Ra2PdTeO6 (Fm-3m)
functional: HSE06
magnetic moment: 0.00 μB per atom

NaLi5B2N4 (P-1)
functional: r2SCAN
magnetic moment: 0.00 μB per atom

YAsP₄ (P2₁/m)
functional: r2SCAN
magnetic moment: 0.00 μB per atom

CsSrBi (F-43m)
functional: r²SCAN+rVV10
magnetic moment: 0.00 μB per atom

Pd₂NaK₃As₄ (Pmmn)
functional: r²SCAN+rVV10
magnetic moment: 0.00 μB per atom

CsO₃ (P2₁/m)
functional: r2SCAN
magnetic moment: 0.00 μB per atom

Cr₂O₇I (P1)
functional: r²SCAN+rVV10
magnetic moment: 0.00 μB per atom

Ni₁₂Fe₅La₂ (R-3m)
functional: r2SCAN
magnetic moment: 1.06 μB per atom

Li2CrCl4 (C2/c)
functional: r²SCAN+U
magnetic moment: 0.00 μB per atom

Ni₄ZrAs₂ (P4₂/mnm)
functional: r2SCAN
magnetic moment: 0.08 μB per atom

Gd3UN4 (I4/mmm)
functional: r2SCAN
remark: the magnetic order is undecided
magnetic moment: 0.00 μB per atom

Lu₄SrO₇ (Cm)
functional: r2SCAN
magnetic moment: 0.00 μB per atom

CuSiAsSe (Pmn21)
functional: r2SCAN
magnetic moment: 0.00 μB per atom

Mn₃Ba₃O₇ (C2/c)
functional: r2SCAN
magnetic moment: 0.00 μB per atom

BeRh₂Sc (P4/mmm)
functional: r2SCAN
magnetic moment: 0.00 μB per atom

YCrOSe2 (C2/m)
functional: r2SCAN
remark: the magnetic order is undecided
magnetic moment: 0.00 μB per atom

Bi₂FeZr₆ (P-62m)
functional: r2SCAN
magnetic moment: 0.00 μB per atom

PbCdNa (P-62m)
functional: r2SCAN
magnetic moment: 0.00 μB per atom

V₄CrO₆ (P1)
functional: HSE06
magnetic moment: 0.00 μB per atom

CuMoO4 (P-1)
functional: r2SCAN
magnetic moment: 0.17 μB per atom

UTcC2 (Pnma)
functional: r2SCAN
magnetic moment: 0.27 μB per atom

Ta₃CN (Cmcm)
functional: r²SCAN+rVV10
magnetic moment: 0.00 μB per atom

PtAgK₂Cl₆ (P2₁/c)
functional: HSEsol
magnetic moment: 0.00 μB per atom

Co₇Ti₄Si₃ (R-3)
functional: r2SCAN
magnetic moment: 0.50 μB per atom

Ti8Ni9Ge2 (P-6m2)
functional: r2SCAN
magnetic moment: 0.00 μB per atom

Pd₂AgRbF₆ (R32)
functional: HSE06
magnetic moment: 0.00 μB per atom

WICl₂ (Cmcm)
functional: r²SCAN+U+rVV10
magnetic moment: 0.75 μB per atom

ScNaP₂Se₆ (P-31c)
functional: r2SCAN
magnetic moment: 0.00 μB per atom

MnCoSi₂N₄ (P2₁)
functional: r2SCAN
magnetic moment: 0.00 μB per atom

BaLa4PtSi4 (Cmcm)
functional: r2SCAN
magnetic moment: 0.00 μB per atom

TlGaO2 (P212121)
functional: r2SCAN
magnetic moment: 0.00 μB per atom

BeFe₃Ti₂ (P6₃/mmc)
functional: r2SCAN
magnetic moment: 0.51 μB per atom